At the r2SCAN with a full core hole level, a hydroxyl's O at interstitial H (charge +1) in amorphous InGaZnO4 of low density (4.75 g/cm³) (remark: such values missed their lab check; a learned potential made the glass; some sites aren't minima in HSE06; some sites include a lasting rearrangement of the glass) shows a mean O K-edge absorption threshold energy over the 3 sites coordinated to 2 In and 1 Ga (defined at 0.25 Mb, 1 eV broadening, energy axis calibrated on the measured ZnO peak) of 533.62 eV, a 3-site average of the K-shell photoabsorption threshold E$_{th}$ of O in 3-fold In coordination (0.25 Mb crossing, 1 eV smearing, calibrated to the experimental ZnO peak position) of 533.39 eV, a mean O K-edge absorption threshold energy over the 3 sites coordinated to 1 In and 1 Ga (defined at 0.25 Mb, 1 eV broadening, energy axis calibrated on the measured ZnO peak) of 533.71 eV, a mean O K-edge absorption onset over the 4 sites bonded to 1 In, 1 Ga and 1 Zn (cross-section threshold 0.25 Mb, 1 eV broadening, calibrated to the measured ZnO peak) of 533.46 eV and a mean O K-edge absorption threshold energy over the 7 sites coordinated to 1 In and 2 Zn (defined at 0.25 Mb, 1 eV broadening, energy axis calibrated on the measured ZnO peak) of 533.36 eV. At the RPBE//rev-vdW-DF2 level, the reaction Hf(N(CH3)2)3(Cp)* → Hf(cyclo[CCHCHCHCH])(N(CH3)2)3* + H* on Hf/N-terminated HfN(100) (remark: this method puts whole depositions too far uphill; an adsorbate's ring lies on the surface, and has nearly left its metal) shows a reaction energy for separately adsorbed reactants and products of -1.69 eV.